First-principles data

When Hf4PdAg in Cmmm is calculated with hybrid DFT (HSE06), the calculated Eg is 0.0 eV.
We ran hybrid DFT (HSE06) on NbVMo2 in F-43m and found that its calculated Eg is 0.0 eV.
When ThCdNAs in R-3m is calculated with hybrid DFT (HSE06), the calculated Eg is 1.1 eV.
We ran hybrid DFT (HSE06) on LaAlSeS in Pm ((001) plane strained biaxially by +1.6%, remaining dimensions unchanged) and found that its calculated Eg is 0.8 eV.
We ran GW (G0W0@HSE06) on ordered Sn0.125Si0.875 in Cm and found that its calculated Eg is 0.9 eV.
We ran hybrid DFT (HSE06) on Ga2AlP2As in I-4m2 (-2.25% isotropic strain within the (001) plane) and found that its calculated Eg is 1.9 eV.
When AgAuSn4 in P4/mmm is calculated with hybrid DFT (HSE06), the calculated Eg is 0.0 eV.
When ZnAlAsSe in R3m (-0.5% biaxial strain in the (0001) plane) is calculated with GW (G0W0@r²SCAN), the calculated Eg is 2.7 eV.